m-ZrO2, H_i-H_i complex, charge -1, spin 1/2, about C1 symmetry, nucleus: Zr with 7 O at 2.05 to 2.28 Å, 5.72 Å from the atom with the most spin; DFT-HSE06 (remark: hardly checked against measurements for such a metal; this charge is never the stable one; the orbital term is left out, and may be large; the isotropic part lacks core polarization); b(⁹¹Zr) (axial hf coupling, A∥ = a + 2b): 0.31 MHz
regular Ge–Ge bond near the Ge(001)/GeO2 interface, 1.1 Å into the Ge from interface 1, total charge 0, reaction: among the atoms of Ge-Ge + NH3, a step that breaks Ge-Ge, Ge-Ge, Ge-N and N-H and forms Ge-H, Ge-N and Ge-H; HISS (remark: one path at one site in one model; a more direct path may be much lower; not checked against measurements); apparent activation energy relative to the separated neutral site and gas-phase NH3: 3.47 eV
gaseous Si(tBu)F2, name: (tert-butyl)difluorosilicon; ωB97M-V//ωB97X-D3(BJ); contribution of silicon 3p atomic orbitals to the molecular orbital that loses an electron on vertical ionization: 44 %; contribution of silicon 3s atomic orbitals to the molecular orbital that loses an electron on vertical ionization: 18 %; contribution of carbon 2p atomic orbitals to the molecular orbital that loses an electron on vertical ionization: 17 %; contribution of fluorine 2p atomic orbitals to the molecular orbital that loses an electron on vertical ionization: 10 %; share of the vertical-ionization hole orbital not accounted for by the isolated atoms' occupied shells: 5 %; r_rms (ionized orbital, vertical ionization): 1.8 angstrom
pristine Co(0001), Cl atom (in C3H7ClSi; bonded to Si, and to Co of the surface) of reacted Si(nPr)Cl3 (split into C3H7ClSi (on Co) and 2 × Cl (on Co)), coverage 1.19 per nm²; r2SCAN on r2SCAN+rVV10 geometries (remark: other products may be lower); Bader effective charge of chlorine in the ground state: -0.73 e; Bader charge of Cl with the core hole (hole charge included): -0.09 e; extra electrons in the adsorbate's Bader volumes with the core hole relative to the ground state (overestimate of charge transfer): 0.75
gas-phase dissociative ionization e⁻ + SnMe3(SiH3) → SnMe3 + SiH3⁺ + 2 e⁻; ωB97M-V//ωB97X-D3(BJ) (remark: not checked against measurements); thermochemical threshold at 0 K: 10.86 eV
bare W(110) surface, reaction [S]* + HfCp(NMe2)3 → NMe2* + [S]Hf(C5H5)(NMe2)2* (HfCp(NMe2)3 = (cyclopentadienyl)tris(dimethylamido)hafnium) at a full inhibitor layer of benzenethiol (bound by PhSH → C6H5* + S* + ½ H2; 2.0 per nm²), 1.48 nm² cell; rev-vdW-DF2//r2SCAN+rVV10 (remark: not checked against measurements; from a constrained structure, not a true saddle); ΔE‡ relative to the separated reactants: 1.24 eV; activation barrier relative to the adsorbed state: 2.13 eV
non-crystalline Al2O3 with 7.2 surface OH groups per square nanometer, reaction PH3 → PH2* + H*, 1.11 nm² cell; r2SCAN+rVV10 (remark: one patch of a glass that a learned potential made; the slab has a lower form); P–O separation at the saddle point for the bond that forms: 1.97 angstrom; H–Al separation at the saddle point for the bond that forms: 1.79 angstrom; d_TS(P–H) of the bond cleaved in the reaction: 1.70 angstrom; TS imaginary frequency (lower bound): 413 cm⁻¹
interstitial O inside the layer in free-standing monolayer 2H-WSe2; rev-vdW-DF2 (remark: such values missed their lab check); ε(−1/0) − E_v: 1.88 eV; E_c − ε(−1/0): -0.28 eV; ε(0/-1) vs. vacuum: -3.44 eV
TaSi2 (P6222), Cu dissolved, rich limits set by the pure elements or spontaneous vacancies, ignoring other compounds; DFT-r2SCAN (remark: this method missed its lab check); activation energy for Si-vacancy-mediated diffusion at equilibrium under Ta-rich conditions, referenced to the most stable site: 2.47 eV; activation energy for Si-vacancy-mediated diffusion at equilibrium under Si-rich conditions, referenced to the most stable site: 3.16 eV
amorphous In-Ga-Zn-O (In:Ga:Zn = 10:1:1), O atom (bonded to 3 In and 1 Ga; 2.76 Å from the defect) at an O vacancy holding one H (charge +1; as H on metal; the missing O was bonded to 4 In; nearest metals In at 2.0 Å, In at 2.3 Å, In at 2.6 Å, In at 2.7 Å and Ga at 3.4 Å); DFT-r2SCAN (remark: not checked against measurements; a learned potential made the glass; without the cell's charged background, about 0.2 eV higher per unit of positive charge; with the core hole its sign may differ); initial-state O 1s core-level binding energy shift relative to the O average in the defect-free film: 0.79 eV; O 1s binding energy shift without final-state effects, relative to the same atom in the absence of the defect: 0.11 eV
amorphous SiO2 with 4.1 OH per nm², carrying the product of O-H* + Ru(dmpd)2 → O-Ru(dmpd)* + Hdmpd, reaction Ru(dmpd)* + H2 → RuH(dmpd)* + H* (with that H on an atom that held the fragment), 1.45 nm² cell; optB88-vdW//r2SCAN+rVV10 (remark: not checked against measurements; one patch of a glass that a learned potential made; the precursor's own reaction is doubtful; the slab has a lower form); activation barrier relative to the adsorbed state: 0.95 eV; ΔE‡ relative to the separated reactants: 0.46 eV; reaction energy to the adsorbed products, relative to the separated reactants: 0.19 eV
CH2CCHCCH on Ni/Si-terminated NiSi(111); r2SCAN+rVV10//rev-vdW-DF2 (remark: the same calculation in rev-vdW-DF2 missed its lab check on binding energies); harmonic Gibbs free energy of adsorption at 10 Pa and 200 °C: -3.27 eV; harmonic Gibbs free energy of adsorption at 10 Pa and 300 °C: -2.95 eV; harmonic Gibbs free energy of adsorption at 10 Pa and 400 °C: -2.63 eV
Si–O scission in Si(OH)3-OH by HF(aq), no further explicit waters, etchant at 1 mol/L, associative path; ωB97M-V/C-PCM//B3LYP-D4 (remark: this method missed its lab check; in ωB97M-V/SMD it lies below a neighboring minimum, so is no barrier from that side); ΔG of TS2 vs. separated reactants (Si–O cleavage, 25 °C): 7.1 kJ/mol
amorphous InGaZnO4 quenched at 3 K/ps, Zn atom (bonded to 4 O at 1.92 to 2.02 Å), defect-free, quenched sample 1; DFT-r2SCAN (remark: such values missed their lab check; a learned potential made the glass); ⁶⁷Zn quadrupole coupling C_Q (eQV_zz/h): 13.5 MHz; quadrupole asymmetry parameter η: 0.64
Rh (Fm-3m), pair of nitrogen and oxygen interstitials, 108-site supercell, 3.32 Å apart, sharing 1 host neighbour, N beside 6 Rh, O beside 4 Rh; DFT-r2SCAN (remark: not checked against measurements); pair binding energy (positive when binding is favorable): -0.184 eV
P at the (10-11)[1-210] symmetric tilt grain boundary in hcp Ru, substituting for Ru, 7.6 solute atoms per nm²; PBEsol + Landauer transport (remark: the same calculation in r2SCAN missed its lab check on pure metals' clean boundaries; may not be converged); solute-induced increase in specific grain boundary resistance: 0.372 fΩ m²; resistance-area product: 0.655 fΩ m²; mean electron reflection probability: 51.4 %; areal Landauer conductance: 0.7848 ×10¹⁵ S/m²
pristine Ta(110), ordered monolayer of the phosphonic acid C18H39O3P (R-PO(OH)2 → RPO3H* + ½ H2, R = octadecyl), 4.35 molecules per nm², 1 per cell; optB88-vdW on rev-vdW-DF2 geometries (remark: not checked against measurements); SAM formation energy per molecule vs the unfunctionalized surface and gas-phase precursor (negative if exothermic): -5.25 eV
C-for-O substitution in the TaN(001)/a-HfO2/TaN(001) stack (excess O: 4.8 nm⁻²), 2.0 Å from the electrode's outer plane at interface 1, at a site bonded to 2 Hf + 1 Ta, 8.0×10¹³ per cm²; LAK (remark: one site in one model; only its sign was checked against measurements); ΔSBH for electrons (positive = increase in effective work function): 0.07 eV
two-atom system of uncharged Si and Sn in free space, lowest electronic state found, relative to the separate atoms; scalar-relativistic CCSD(T) (remark: not checked against measurements; the basis may hold a barely bound electron too tightly); interatomic potential energy U(r) at r = 0.45 Å: 1773.3 eV
reaction Al(N(CH3)2)(CH3)* → Al(CH3)* + N(CH3)2* on Mo(110); RPBE//rev-vdW-DF2 (remark: this method puts whole depositions too far uphill); reaction energy for separately adsorbed reactants and products: -0.22 eV
dissociative ionization of gaseous GeH(NH2) to GeH⁺ + NH2 + 2e⁻ by electron impact; CCSD(T)//ωB97X-D3(BJ) (remark: not checked against measurements); thermochemical threshold at 0 K: 11.54 eV
CoSi2(111) (bare, Si-Co-Si termination), surface Co atom (bonded to 7 Si, and to Cl and Ti of the adsorbate; 0.4 Å below the adsorbate-free surface's top heavy atom) beside reacted TiCl4 (split into Cl3Ti (on Co and Si) and Cl (on Co and Si)), coverage 0.91 per nm²; r2SCAN+rVV10 (remark: other products may be lower); Co-Si bond length (min): 2.29 angstrom; longest Co-Si bond distance: 2.51 angstrom; surface–adsorbate Co–Cl bond length: 2.40 angstrom; surface–adsorbate Co–Ti bond length: 2.75 angstrom
amorphous In-Ga-Zn-O (In:Ga:Zn = 5:1:3), O atom (bonded to 1 In and 2 Zn; to 1 In and 3 Zn without the defect; 3.13 Å from the defect) at interstitial H (charge -1; as H on metal; nearest metals Zn at 1.7 Å, In at 2.0 Å, In at 3.0 Å, Zn at 3.1 Å and In at 3.5 Å); DFT-r2SCAN (remark: not checked against measurements; a learned potential made the glass; usually not the lowest form at this charge; without the cell's charged background, about 0.2 eV higher per unit of positive charge; with the core hole its sign may differ); initial-state O 1s core-level binding energy shift relative to the O average in the defect-free film: -0.36 eV; O 1s binding energy shift without final-state effects, relative to the same atom in the absence of the defect: -0.47 eV
amorphous In-Ga-Zn-O (In:Ga:Zn = 3:1:2), O atom (bonded to 3 In and 1 Ga; 3.64 Å from the defect) at an O vacancy (charge 0; the missing O was bonded to 2 In and 1 Ga; nearest metals In at 1.5 Å, In at 1.6 Å, Ga at 2.9 Å, Ga at 3.1 Å and In at 3.4 Å); DFT-r2SCAN (remark: not checked against measurements; a learned potential made the glass; it may ionize in a larger cell; includes a lasting rearrangement of the glass; with the core hole its sign may differ); initial-state O 1s core-level binding energy shift relative to the O average in the defect-free film: 0.12 eV; O 1s binding energy shift without final-state effects, relative to the same atom in the absence of the defect: -0.29 eV
two-atom system of uncharged C and Kr in free space, lowest electronic state found, classical scattering by the repulsive part of the potential, by centre-of-mass energy; scalar-relativistic MP2 (remark: not checked against measurements); transport cross section at 100 eV: 2.58 Å²; transport cross section at 300 eV: 1.43 Å²; transport cross section at 1000 eV: 0.632 Å²; transport cross section at 3000 eV: 0.267 Å²
free-standing Hf0.5Zr0.5O2 slab (parent phase: monoclinic P21/c, orientation: (111), cation layers: 5), Hf and Zr in alternate planes, with 1 HF taken up on each face per 49 Å² cell; r2SCAN+rVV10 (remark: not checked against measurements); average bond distance of surface fluorine coordinated by 1 cation: 1.98 angstrom; average Bader charge q(F) at surface sites with 1 nearest-neighbour cation: -0.74 e; average bond length of 2-fold coordinated surface O: 2.01 angstrom; average q_Bader of surface O bound to 2 cations: -1.27 e; average bond length of 3-fold coordinated surface O: 2.14 angstrom; average q_Bader of surface O bound to 3 cations: -1.32 e
bond scission in Ta(CH3OH)(NH)* to give Ta(NH)* and CH3OH* on the N-terminated ε-TaN(10-11) slab; optB88-vdW//rev-vdW-DF2 (remark: the same calculation in rev-vdW-DF2 missed its lab check); E_a from the adsorbed reactant: 1.15 eV
amorphous oxide of Ga and Zn in the atomic ratio 2:1, Ga atom (bonded to 4 O; 3.78 Å from the defect) at an O vacancy holding one H (charge -1; as H on metal; the missing O was bonded to 3 Ga; nearest metals Ga at 1.9 Å, Ga at 1.9 Å, Ga at 2.3 Å, Zn at 3.2 Å and Ga at 3.3 Å); DFT-r2SCAN (remark: not checked against measurements; a learned potential made the glass; metals trap two of the electrons, and in HSE06 such forms are almost never as stable as charge +1; without the cell's charged background, about 0.2 eV higher per unit of positive charge; with the core hole its sign may differ); initial-state Ga 1s core-level binding energy shift relative to the Ga average in the defect-free film: -0.14 eV; Ga 1s binding energy shift without final-state effects, relative to the same atom in the absence of the defect: 0.06 eV
monoclinic HfO2 (P21/c), P on Hf's site, charge 0, spin 1/2, about C1 symmetry, nucleus: P with 3 O at 1.57 to 1.59 Å, part of the defect and with the most spin; PBEsol on HSE06 geometries (remark: this charge is never the stable one; the isotropic part lacks core polarization; in a test radical the isotropic part was over 25% off the all-electron value); A_iso(³¹P): 3121 MHz; dipolar ³¹P hyperfine coupling T (A∥ = A_iso + 2T): 164 MHz
O interstitial in a TiN(111)/monoclinic HfO2(001)/TiN(111) stack, 3.5 Å inside the electrode from interface 1, 6.3×10¹³ per cm²; DFT-PBEsol (remark: one site in one model; the defect moves or rebonds away from this site; only metastable here; not checked against measurements); formation energy at the metal gate Fermi level, chemical potential from O2 molecules: -0.16 eV
Mg2Ga5 (I4/mmm), r2SCAN structure; HSE06 + Boltzmann transport with a constant mean free path (remark: the same calculation in r2SCAN missed its lab check); 1/(e·abs(mean R_H)) at 295 K: 2.16 ×10²² cm⁻³; μ_Hall/ℓ (T = 295 K, MFP ℓ in nm): 1.46 cm²/(V s)
the gas-phase dissociation Ga(CF3)2 → Ga(CF3) + CF3; ωB97M-V//ωB97X-D3(BJ) (remark: not checked against measurements); BDE at 0 K: 1.13 eV